DFT results

According to transition-state theory on optB88-vdW//r2SCAN+rVV10 (no better than guessing on published processes), the initial uptake of (2,4-dimethylpentadienyl)(ethylcyclopentadienyl)ruthenium with no inhibitor on amorphous WO3 (a proxy for native W oxide) versus amorphous SiO2 at OH surface densities of 4.1 and 4.1 nm⁻² respectively (at 10 Pa precursor) (remark: r2SCAN+rVV10 missed its lab check on sticking probabilities; first steps on ideal surfaces, not a film's selectivity; one patch of a glass that a learned potential made; the limits are for a further step that takes 1 s or no time; the slab has a lower form; this approach missed its lab check on selectivity; uptake on SiO2 is rough) has a lower limit of log10 of the uptake rate on oxidised W over that on SiO2 (150 °C) of 0.0 and a upper limit of log10 of the uptake rate on oxidised W over that on SiO2 (150 °C) of 4.2.